First-principles data

Within PBEsol+SOC, Lu5In [No. 123] (in the Y5In lattice) is found to have a near-Fermi-level density of states (DOS, window half-width ≈ 0.2 eV) of 1.291 states/eV per atom.

ZrTiPt [No. 129] was studied in r2SCAN+SOC, where its near-Fermi-level density of states (DOS, window half-width ≈ 0.2 eV) equals 0.576 states/eV per atom.

Within GGA-PBEsol, VNi5 [No. 216] is found to have a near-Fermi-level density of states (DOS, window half-width ≈ 0.2 eV) of 0.820 states/eV per atom, a shear modulus (VRH average) of 115.2 GPa, a Young's modulus (Voigt–Reuss–Hill average) of 296.3 GPa, an elastic modulus C11 of 364.4 GPa, an elastic modulus C12 of 164.9 GPa and an elastic modulus C44 of 126.7 GPa.

Within r2SCAN+SOC, Co2Si [P-62m] is found to have a near-Fermi-level density of states (DOS, window half-width ≈ 0.2 eV) of 0.235 states/eV per atom, a maximum spin magnetic moment on a single atom of 1.374 Bohr magnetons and a largest single-atom μ_orb (magnitude) of 0.044 Bohr magnetons.

cubic Laves phase ZrCo2 ([001] axis strained uniaxially by +1.6%) was studied in MS2, where its near-Fermi-level density of states (DOS, window half-width ≈ 0.2 eV) equals 1.257 states/eV per atom, its total energy per atom referenced to zero strain equals 2.264 meV/atom and its uniaxial normal stress (compression negative) equals 3.451 GPa.

FePt2Ni [No. 123] ([001] axis strained uniaxially by -2.25%) was studied in OFR2, where its near-Fermi-level density of states (DOS, window half-width ≈ 0.2 eV) equals 0.780 states/eV per atom, its average electron speed at the Fermi level equals 3.608 10⁵ m/s, its spin polarisation near the Fermi level equals -55.86 %, its maximum spin magnetic moment on a single atom equals 3.190 Bohr magnetons, its total energy per atom referenced to zero strain equals 3.631 meV/atom and its uniaxial normal stress (compression negative) equals -3.692 GPa.

VAu [No. 11] was studied in AM05, where its near-Fermi-level density of states (DOS, window half-width ≈ 0.2 eV) equals 0.935 states/eV per atom and its average electron speed at the Fermi level equals 3.192 10⁵ m/s.

TaNb2Mo3 [No. 123] was studied in r²SCAN, where its near-Fermi-level density of states (DOS, window half-width ≈ 0.2 eV) equals 0.598 states/eV per atom, its direction-averaged Drude plasma frequency equals 7.809 eV, its in-plane Drude plasma frequency equals 8.030 eV, its unscreened plasma frequency along c equals 7.348 eV, its ⟨ρλ⟩ (orientational average) equals 7.117 10⁻¹⁶ Ω m² and its ρλ figure of merit for basal-plane transport equals 6.780 10⁻¹⁶ Ω m².

TiRhSn [No. 194] (in the TiRhGe lattice) was studied in HSE, where its near-Fermi-level density of states (DOS, window half-width ≈ 0.2 eV) equals 0.388 states/eV per atom.

Within MS0, Sn3Si7 [I-4m2] is found to have a near-Fermi-level density of states (DOS, window half-width ≈ 0.2 eV) of 0.082 states/eV per atom.

CaPtSn2Si [No. 107] was studied in PBEsol+U+SOC, where its near-Fermi-level density of states (DOS, window half-width ≈ 0.2 eV) equals 0.258 states/eV per atom.

NbRuZn [P63/mmc] was studied in GGA-PBEsol, where its near-Fermi-level density of states (DOS, window half-width ≈ 0.2 eV) equals 1.277 states/eV per atom, its direction-averaged Drude plasma frequency equals 3.823 eV, its in-plane Drude plasma frequency equals 3.367 eV, its unscreened plasma frequency along c equals 4.600 eV, its ⟨ρλ⟩ (orientational average) equals 8.985 10⁻¹⁶ Ω m² and its ρλ figure of merit for basal-plane transport equals 12.33 10⁻¹⁶ Ω m².

Ti3Mo [No. 63] was studied in r²SCAN, where its near-Fermi-level density of states (DOS, window half-width ≈ 0.2 eV) equals 1.321 states/eV per atom.

Within GGA-PBEsol, Sc3Pt2In [P4/mmm] is found to have a near-Fermi-level density of states (DOS, window half-width ≈ 0.2 eV) of 0.702 states/eV per atom, a direction-averaged Drude plasma frequency of 5.145 eV, an in-plane Drude plasma frequency of 5.357 eV, an unscreened plasma frequency along c of 4.692 eV, a ⟨ρλ⟩ (orientational average) of 10.37 10⁻¹⁶ Ω m² and a ρλ figure of merit for basal-plane transport of 9.772 10⁻¹⁶ Ω m².

AuAlF6 [No. 148] was studied in PBEsol+SOC (remark: doubtful: a missing or small moment may come from starting with too little spin, or none), where its near-Fermi-level density of states (DOS, window half-width ≈ 0.2 eV) equals 1.283 states/eV per atom.

Within GGA-PBEsol, BaGeSi [P-6m2] is found to have a near-Fermi-level density of states (DOS, window half-width ≈ 0.2 eV) of 0.538 states/eV per atom, a direction-averaged Drude plasma frequency of 4.351 eV, an in-plane Drude plasma frequency of 4.885 eV, an unscreened plasma frequency along c of 3.012 eV, a ⟨ρλ⟩ (orientational average) of 16.80 10⁻¹⁶ Ω m² and a ρλ figure of merit for basal-plane transport of 13.77 10⁻¹⁶ Ω m².

Within r²SCAN, D0a NbNi3 ([010] axis strained uniaxially by +2%) is found to have a near-Fermi-level density of states (DOS, window half-width ≈ 0.2 eV) of 0.649 states/eV per atom, a total energy per atom referenced to zero strain of 4.284 meV/atom and a uniaxial normal stress (compression negative) of 5.509 GPa.

NiAu4Ag [No. 123] was studied in DFT-LDA, where its near-Fermi-level density of states (DOS, window half-width ≈ 0.2 eV) equals 0.439 states/eV per atom.

Ru3Ga [No. 139] (in the Mn3Ga lattice) was studied in GGA-PBEsol, where its near-Fermi-level density of states (DOS, window half-width ≈ 0.2 eV) equals 1.147 states/eV per atom and its average electron speed at the Fermi level equals 3.433 10⁵ m/s.

Within r²SCAN, Ta3Cr [No. 123] (remark: doubtful: a missing or small moment may come from starting with too little spin, or none) is found to have a near-Fermi-level density of states (DOS, window half-width ≈ 0.2 eV) of 1.255 states/eV per atom and an average electron speed at the Fermi level of 4.705 10⁵ m/s.

FeB-type HfSi (pressurized to 5 GPa) was studied in r2SCAN-L, where its near-Fermi-level density of states (DOS, window half-width ≈ 0.2 eV) equals 0.213 states/eV per atom.

Within optB86b-vdW, TaIr5 [No. 12] (in the TaPt5 lattice) is found to have a near-Fermi-level density of states (DOS, window half-width ≈ 0.2 eV) of 0.954 states/eV per atom.

Within DFT-LDA, CsCdBi [No. 129] (shear strain of +1.8% between the [100] and [001] directions) is found to have a near-Fermi-level density of states (DOS, window half-width ≈ 0.2 eV) of 0.119 states/eV per atom, a total energy per atom referenced to zero strain of 0.167 meV/atom and a shearing stress (τ) of 0.088 GPa.

Within DFT-LDA, ordered W0.25Mo0.75 [No. 65] is found to have a near-Fermi-level density of states (DOS, window half-width ≈ 0.2 eV) of 0.600 states/eV per atom and an average electron speed at the Fermi level of 7.240 10⁵ m/s.

TaRhCoZn [I-4m2] (at 20 GPa) was studied in r²SCAN, where its near-Fermi-level density of states (DOS, window half-width ≈ 0.2 eV) equals 0.317 states/eV per atom and its average electron speed at the Fermi level equals 5.853 10⁵ m/s.

Within WC, Ti2Ru3 [I4/mmm] is found to have a near-Fermi-level density of states (DOS, window half-width ≈ 0.2 eV) of 0.805 states/eV per atom.

Experimentally, unstrained MnPd (P4/mmm) has an ordered moment of 4.4 μB (for Mn, neutron diffraction). B2 MnPd [Pm-3m] (+2% biaxial strain in the (110) plane, other dimensions held) was studied in r2SCAN+rVV10 (remark: not the ground state), where its near-Fermi-level density of states (DOS, window half-width ≈ 0.2 eV) equals 0.517 states/eV per atom, its spin polarisation near the Fermi level equals -44.00 % and its maximum spin magnetic moment on a single atom equals 4.292 Bohr magnetons.

LiMoOsAl [No. 216] (under biaxial strain of +1.2% in the (001) plane) was studied in r2SCAN+SOC, where its near-Fermi-level density of states (DOS, window half-width ≈ 0.2 eV) equals 0.106 states/eV per atom, its total energy per atom referenced to zero strain equals 3.362 meV/atom and its average in-plane normal stress (+ tensile, − compressive) equals 3.254 GPa.

Within r²SCAN, W2MoAl [No. 131] is found to have a near-Fermi-level density of states (DOS, window half-width ≈ 0.2 eV) of 0.407 states/eV per atom.

Within GGA-PBEsol, AlB2-type ScB2 (under uniaxial strain of +3% in the [0001] direction, other dimensions fixed) is found to have a near-Fermi-level density of states (DOS, window half-width ≈ 0.2 eV) of 0.326 states/eV per atom, an average electron speed at the Fermi level of 5.982 10⁵ m/s, a total energy per atom referenced to zero strain of 10.11 meV/atom and a uniaxial normal stress (compression negative) of 10.79 GPa.

WFe3Si2 [P4/mmm] (-0.75% uniaxial strain along [100]) was studied in revTPSS, where its near-Fermi-level density of states (DOS, window half-width ≈ 0.2 eV) equals 0.484 states/eV per atom.

V3Ni2 [I4/mmm] (+2% uniaxial strain along [001]) was studied in r²SCAN, where its near-Fermi-level density of states (DOS, window half-width ≈ 0.2 eV) equals 0.856 states/eV per atom, its total energy per atom referenced to zero strain equals 4.574 meV/atom and its uniaxial normal stress (compression negative) equals 6.062 GPa.